{"compound": "a-SiO2 slab with 4.1 surface OH per nm²", "system": "reaction Ru(tmm)(CO)3 → Ru(tmm)(CO)2* + CO (Ru(tmm)(CO)3 = tricarbonyl(trimethylenemethane)ruthenium) at a full inhibitor layer of HCOOH (bound by HCOOH + OH* → CHO2* + H2O; 4.1 per nm²), less one molecule per cell,, in-plane cell area 1.45 nm², pressure of the gas 10 Pa", "method": "transition-state theory on rev-vdW-DF2//r²SCAN+rVV10", "remark": "not checked against measurements; one patch of a glass that a learned potential made; the slab has a lower form; with estimated vibrations", "log10 of the forward rate constant from the adsorbed state (s⁻¹) at 250 °C": -5.7}
{"compound": "a-Si3N4 with 4.3 NH2/nm² and 4.3 NH/nm²", "system": "reaction RuO4 → RuO4* (in which the surface's Si-N bond parts) at a full inhibitor layer of benzotriazole (bound by benzotriazole + NH2* → C6H4N3* + NH3; 3.4 per nm²), in-plane cell area 1.16 nm², pressure of the gas 10 Pa", "method": "transition-state theory on rev-vdW-DF2//r²SCAN+rVV10", "remark": "not checked against measurements; a structure isn't fully relaxed; from a constrained structure, not a true saddle; its edge-sharing tetrahedra may be unusually reactive; one patch of a glass that a learned potential made; the slab has a lower form; with estimated vibrations", "log10 of the forward rate constant from the adsorbed state (s⁻¹) at 250 °C": -21.2}
{"compound": "bare Mo(110)", "system": "reaction [C2H5O]* + Mo(PhEt)2 → [C2H5O]Mo(PhEt)* + PhEt (Mo(PhEt)2 = bis(ethylbenzene)molybdenum) at a full inhibitor layer of ethanol (bound by EtOH → C2H5O* + ½ H2; 5.9 per nm²), less one molecule per cell,, 1.54 nm² cell, gas at 10 Pa", "method": "transition-state theory on rev-vdW-DF2//r²SCAN+rVV10", "remark": "not checked against measurements; from a constrained structure, not a true saddle; the reference layer relaxed to a lower form; with estimated vibrations", "log10 of the forward rate constant from the adsorbed state (s⁻¹) at 250 °C": -11.6}
{"compound": "clean (0001) facet of Ru", "system": "reaction [C7H5O]* + Ru(tmm)(CO)3 → [C7H5O]Ru(tmm)(CO)2* + CO (Ru(tmm)(CO)3 = tricarbonyl(trimethylenemethane)ruthenium) at a full inhibitor layer of benzaldehyde (bound by benzaldehyde → C7H5O* + ½ H2; 2.5 per nm²), less one molecule per cell,, in-plane cell area 1.57 nm², pressure of the gas 10 Pa", "method": "transition-state theory on rev-vdW-DF2//r²SCAN+rVV10", "remark": "not checked against measurements; with estimated vibrations", "log10 of the forward rate constant from the adsorbed state (s⁻¹) at 250 °C": -3.5}
{"compound": "a-Al2O3 slab with 7.2 surface OH per nm²", "system": "reaction O-[C4H12NSi]* + MoO2Cl2 → O-MoOCl2(O[C4H12NSi])* at a full inhibitor layer of bis(dimethylamino)dimethylsilane (bound by SiMe2(NMe2)2 + H* → SiC4H12N* + C2H7N; 1.8 per nm²), less one molecule per cell,, in-plane cell area 1.11 nm², pressure of the gas 10 Pa", "method": "transition-state theory on rev-vdW-DF2//r²SCAN+rVV10", "remark": "not checked against measurements; an unconfirmed saddle; one patch of a glass that a learned potential made; other bonds change too; the slab has a lower form; with estimated vibrations", "log10 of the forward rate constant from the adsorbed state (s⁻¹) at 400 °C": 4.4}
{"compound": "Cu2O(100) with 5.6 bridging OH per nm² (a model of copper's native oxide)", "system": "reaction O-H* + RuCpEt(CO)2 → O-Ru(C5H5)(CO)2* + C2H6 (RuCpEt(CO)2 = dicarbonyl(cyclopentadienyl)(ethyl)ruthenium), 1.43 nm² cell, gas at 10 Pa", "method": "transition-state theory on HSE06-D3(BJ)//r²SCAN+rVV10", "remark": "r2SCAN+rVV10 missed its lab check on sticking probabilities; with estimated vibrations", "log10 of the forward rate constant from the adsorbed state (s⁻¹) at 250 °C": -7.5}
{"compound": "a-HfO2 slab with 6.7 surface OH per nm²", "system": "reaction [C6H6N]* + Hf(OtBu)4 → OtBu* + [C6H6N]Hf(OtBu)3 (Hf(OtBu)4 = tetrakis(tert-butoxo)hafnium) at a full inhibitor layer of aniline (bound by aniline + OH* → C6H6N* + H2O; 4.2 per nm²), less one molecule per cell,, in-plane cell area 1.19 nm², pressure of the gas 10 Pa", "method": "transition-state theory on optB88-vdW//r²SCAN+rVV10", "remark": "not checked against measurements; an unconfirmed saddle; crowded by its periodic images; one patch of a glass that a learned potential made; with estimated vibrations", "log10 of the forward rate constant from the adsorbed state (s⁻¹) at 250 °C": -7.0}
{"compound": "bare W(110)", "system": "reaction [C2H3O2]* + Ru(EtCp)2 → EtCp* + [C2H3O2]Ru(EtCp)* (Ru(EtCp)2 = bis(ethylcyclopentadienyl)ruthenium) at a full inhibitor layer of acetic acid (bound by AcOH → C2H3O2* + ½ H2; 7.4 per nm²), less one molecule per cell,, 1.48 nm² cell, gas at 10 Pa", "method": "transition-state theory on rev-vdW-DF2//r²SCAN+rVV10", "remark": "not checked against measurements; from a constrained structure, not a true saddle; with estimated vibrations", "log10 of the forward rate constant from the adsorbed state (s⁻¹) at 250 °C": -51.9}
{"compound": "clean (110) facet of Cu", "system": "reaction BuSH → SH* + C4H9* (BuSH = butanethiol), in-plane cell area 1.08 nm², pressure of the gas 10 Pa", "method": "transition-state theory on rev-vdW-DF2//r²SCAN+rVV10", "remark": "this method missed its lab check on sticking probabilities; with estimated vibrations", "log10 of the forward rate constant from the adsorbed state (s⁻¹) at 250 °C": 3.3}
{"compound": "a-Ta2O5 slab with 4.7 surface OH per nm²", "system": "reaction Ru(tmm)(CO)3 → Ru(tmm)(CO)2* + CO (Ru(tmm)(CO)3 = tricarbonyl(trimethylenemethane)ruthenium) at a full inhibitor layer of aniline (bound by aniline + OH* → C6H6N* + H2O; 3.9 per nm²), less one molecule per cell,, in-plane cell area 1.27 nm², pressure of the gas 10 Pa", "method": "transition-state theory on ωB97M-V//r²SCAN+rVV10", "remark": "not checked against measurements; one patch of a glass that a learned potential made; the slab has a lower form; with estimated vibrations", "log10 of the forward rate constant from the adsorbed state (s⁻¹) at 250 °C": -5.7}